Relaxed structures from a DFT study of these cases:
- bulk wurtzite Al0.67Sc0.33N; ordered alloy with zigzag chains of the rarer cation, stress-free
- bulk fcc Pt; stress-free
- a shorted capacitor of wurtzite Al0.67Sc0.33N (0001) between Pt(111) electrodes; 8 cation planes thick, ordered alloy with zigzag chains of the rarer cation, fcc Pt strained to fit the film, abrupt single-domain model

They can include metastable forms, forms that only their symmetry keeps from distorting, and reference structures, such as a clean host or a free molecule. Many lattices were held, and may come from another functional. Learned potentials proposed many of the starting structures, and made any amorphous part.

A periodic stack of film and electrode (32 Al, 47 N, 40 Pt and 16 Sc atoms), relaxed in r2SCAN+rVV10 with its third lattice vector free:
135
Lattice="5.6364 0 0 0 9.8101 0 1.7107 -0.7105 31.4467" pbc="T T T"
Al 2.904 1.703 0
Al 2.892 8.157 0.004
N 2.999 1.832 1.889
N 0.175 3.115 1.878
N 0.152 6.709 1.905
N 2.983 8.033 1.912
N 2.731 4.931 1.996
N 5.546 -0.001 2.145
Sc 2.022 0.04 2.267
Sc 4.813 4.902 2.269
Al 1.947 3.266 2.44
Al 1.939 6.584 2.424
Al 4.753 8.144 2.404
Al 4.763 1.702 2.461
N 4.714 1.816 4.346
N 1.883 3.172 4.326
N 1.863 6.729 4.305
N 2.124 0.049 4.47
N 4.915 4.946 4.466
Sc 5.669 0.047 4.748
Sc 2.842 4.941 4.811
Al 2.921 1.728 4.908
Al 5.742 3.278 4.911
Al 5.729 6.587 4.874
Al 2.878 8.178 4.874
N 5.804 6.758 6.735
N 3.01 8.075 6.734
N 2.978 1.824 6.784
N 5.799 3.188 6.787
N 5.571 0.048 6.89
N 2.756 4.955 6.957
Sc 2.018 0.048 7.29
Sc 4.84 4.963 7.311
Al 4.765 1.725 7.368
Al 1.945 3.276 7.387
Al 1.954 6.637 7.361
Al 4.774 8.194 7.372
N 4.697 1.821 9.247
N 1.866 6.75 9.232
N 4.689 8.087 9.24
N 1.876 3.179 9.26
N 2.099 0.051 9.434
N 4.922 4.96 9.448
Sc 5.651 0.051 9.816
Sc 2.826 4.964 9.793
Al 2.916 1.732 9.866
Al 5.732 3.269 9.869
Al 5.73 6.648 9.87
Al 2.911 8.182 9.868
N 2.991 1.834 11.741
N 5.807 3.167 11.742
N 5.81 6.748 11.739
N 2.993 8.073 11.739
N 5.569 0.05 11.946
N 2.747 4.957 11.932
Sc 2.032 0.05 12.278
Sc 4.847 4.956 12.264
Al 4.762 1.735 12.373
Al 1.945 3.271 12.366
Al 1.946 6.64 12.37
Al 4.764 8.176 12.376
N 4.686 1.837 14.247
N 1.87 3.172 14.244
N 1.868 6.742 14.244
N 4.686 8.076 14.25
N 2.111 0.05 14.395
N 4.928 4.956 14.386
Sc 5.663 0.053 14.766
Sc 2.846 4.958 14.764
Al 2.905 1.721 14.863
Al 5.723 3.287 14.859
Al 5.724 6.623 14.861
Al 2.904 8.19 14.864
N 2.968 1.817 16.742
N 5.788 3.19 16.74
N 5.787 6.72 16.741
N 2.969 8.093 16.744
N 5.553 0.055 16.893
N 2.735 4.96 16.89
Sc 2.004 0.048 17.407
Al 4.754 1.726 17.371
Al 1.942 3.287 17.355
Sc 4.821 4.952 17.408
Al 1.936 6.628 17.372
Al 4.76 8.19 17.356
Pt 3.137 0.147 19.85
Pt 5.939 0.155 19.783
Pt 1.72 2.613 19.768
Pt 4.527 2.584 19.751
Pt 3.121 5.06 19.785
Pt 5.955 5.052 19.85
Pt 1.709 7.488 19.753
Pt 4.538 7.517 19.769
Pt 3.128 1.779 22.094
Pt 5.942 1.765 22.072
Pt 1.725 4.214 22.097
Pt 4.526 4.226 22.078
Pt 3.124 6.671 22.074
Pt 5.945 6.685 22.095
Pt 1.707 9.131 22.077
Pt 4.542 9.118 22.097
Pt 4.547 0.946 24.313
Pt 1.726 0.978 24.34
Pt 3.149 3.406 24.318
Pt 5.959 3.414 24.299
Pt 1.728 5.853 24.316
Pt 4.543 5.885 24.342
Pt 3.139 8.318 24.302
Pt 5.964 8.308 24.319
Pt 5.915 0.122 26.51
Pt 3.177 0.193 26.542
Pt 4.611 2.544 26.508
Pt 3.095 5.03 26.513
Pt 5.995 5.101 26.542
Pt 1.789 7.449 26.515
Pt 1.746 2.616 26.593
Pt 4.561 7.52 26.604
Pt 4.55 4.211 28.542
Pt 1.733 9.114 28.549
Pt 6.06 1.625 28.856
Pt 3.25 1.88 28.862
Pt 3.239 6.532 28.872
Pt 6.063 6.789 28.882
Pt 7.207 4.181 28.962
Pt 4.389 9.081 28.971
N 6.354 1.147 30.883
N 3.535 2.365 30.878
N 3.525 6.065 30.906
N 6.347 7.275 30.912
N 6.691 4.208 31.145
Sc 1.73 -0.692 31.153
N 3.865 -0.685 31.191
Sc 4.542 4.214 31.166
Al 1.793 2.531 31.439
Al 1.782 5.882 31.442
